crystal; case; theory; remark; decades of uptake selectivity, NiSi(010) over SiO2, at 250 °C
bare NiSi(010), in the setting Pnma, whose b is the shortest axis versus amorphous SiO2 with 4.1 OH per nm²; "initial uptake of MoCl5 after the inhibitor aniline (100 Pa; a full layer wherever it stays), precursor at 10 Pa"; transition-state theory on optB88-vdW//r2SCAN+rVV10 (no better than guessing on published processes); "r2SCAN+rVV10 missed its lab check on sticking probabilities; first steps on ideal surfaces, not a film's selectivity; one patch of a glass that a learned potential made; the slab has a lower form; this approach missed its lab check on selectivity; uptake on NiSi(010) is rough; uptake on SiO2 may be too low"; 0.0